Computed values

Calculations on the gas-phase reaction Ru(Me-amd)2(CO)2 + H2 → RuH(Me-amd)(CO)2 + HMe-amd (Me-amd: N,N'-dimethylacetamidinato) with ωB97M-V//PBE0-D3(BJ) (remark: not checked against measurements; oxidative addition wasn't searched) yield an activation enthalpy at 298 K (one step, from separated reactants) of 94.9 kJ/mol, a Gibbs energy of activation at 298 K and 1 bar (one step, from separated reactants) of 131 kJ/mol, a Gibbs energy of activation at 500 K and 1 bar (one step, from separated reactants) of 154 kJ/mol and a Gibbs energy of activation at 700 K and 1 bar (one step, from separated reactants) of 177 kJ/mol.
Calculations on the gas-phase reaction Se(OtBu)2 + H2O → Se(OH)(OtBu) + tBuOH with ωB97M-V//PBE0-D3(BJ) (remark: not checked against measurements; the barrier from the reactants' complex may be much higher) yield an activation enthalpy at 298 K (one step, from separated reactants) of 132.3 kJ/mol, a Gibbs energy of activation at 298 K and 1 bar (one step, from separated reactants) of 178 kJ/mol, a Gibbs energy of activation at 500 K and 1 bar (one step, from separated reactants) of 210 kJ/mol and a Gibbs energy of activation at 700 K and 1 bar (one step, from separated reactants) of 241 kJ/mol.
Calculations on the gas-phase reaction Ge(nPr)4 → GeH(nPr)3 + propene with CCSD(T)//PBE0-D3(BJ) (remark: not checked against measurements) yield an activation enthalpy at 298 K (one step) of 363.8 kJ/mol.
With ωB97M-V//ωB97X-D3(BJ), we obtain for the gas-phase addition MoOF4 + HCl → Mo(OH)ClF4 (remark: not checked against measurements) an activation enthalpy at 298 K (from separated reactants, singlet path) of 114.6 kJ/mol.
With r²SCAN-D4//PBE0-D3(BJ), we obtain for the gas-phase reaction SiH2(NMe2)2 → Si(NMe2)2 + H2 (remark: the same calculation in ωB97M-V missed its lab check) an activation enthalpy at 298 K (one step) of 285.7 kJ/mol.
With PBE0-D3(BJ), we obtain for the gas-phase reaction AlH2(CH3) → AlH(CH2) + H2 (remark: the same calculation in ωB97M-V missed its lab check on main-group barriers) an activation enthalpy at 298 K (one step) of 282.1 kJ/mol and an activation entropy at 298 K and 1 bar (one step) of -12 J/(mol K).
With PW6B95-D3(BJ)//ωB97X-D3(BJ), we obtain for the gas-phase reaction CoCp(CO) + SiF(OH)(OSiH3)2 → CoH(OSiF(OSiH3)2)Cp(CO) (second reactant: a molecular model of a silanol beside a fluoride; surface modeled: silica) (remark: not checked against measurements) an activation enthalpy at 298 K (from separated reactants, singlet path) of 85.2 kJ/mol.
Calculations on the gas-phase conversion of Ga(CH3)3 to Ga(NH2NH)(CH3)2 via protonolysis by N2H4 with release of CH4 with CCSD(T)//ωB97X-D3(BJ) (remark: the same calculation in ωB97M-V missed its lab check on activation energies; its basis overbinds saddles with such heavy atoms, so the barrier is probably too low) yield an activation enthalpy at 298 K (from separated reactants, singlet path) of 60.7 kJ/mol.
Calculations on the gas-phase reaction Ge(OEt)2 → GeH(OEt) + MeCHO with r²SCAN-D4//ωB97M-V (remark: not checked against measurements; the saddle lies below the separated products) yield an activation enthalpy at 298 K (one step) of 129.5 kJ/mol.
With PBE0-D3(BJ)//ωB97X-D3(BJ), we obtain for the gas-phase oxidative addition Pt(acac)2 + HCl → PtH(acac)2Cl (acac: acetylacetonate) (remark: the same calculation in ωB97M-V missed its lab check on activation energies; a far lower saddle may exist) an activation enthalpy at 298 K (from separated reactants, singlet path) of 265.9 kJ/mol.
Calculations on the gas-phase reaction AlH2(iPr-amd) → AlH(CH3CH(CH3)NC(CH2)NCH(CH3)CH3) + H2 (iPr-amd: N,N'-diisopropylacetamidinate) with r²SCAN-D4//PBE0-D3(BJ) (remark: the same calculation in ωB97M-V missed its lab check on main-group barriers) yield an activation enthalpy at 298 K (one step) of 194.7 kJ/mol.
With PBE0-D3(BJ)//ωB97X-D3(BJ), we obtain for gas-phase ligand exchange between MoO2Cl2 and Si2H6 to form MoH(O)2Cl and SiH3SiH2Cl (remark: not checked against measurements) an activation enthalpy at 298 K (from separated reactants, singlet path) of 99.0 kJ/mol.